ZnHfO3 (R-3) was studied in r2SCAN+rVV10, where its volume equals 11.4 Å³ per atom. Y3ZrCo6Al2 (R3m) was studied in r2SCAN+rVV10, where its density of states within about 0.4 eV of the Fermi level equals 0.949 states/eV per atom and its energy of mixing from Zr2Co3Al and Y2Co3Al in the R-3m structure equals 14.67 meV/atom.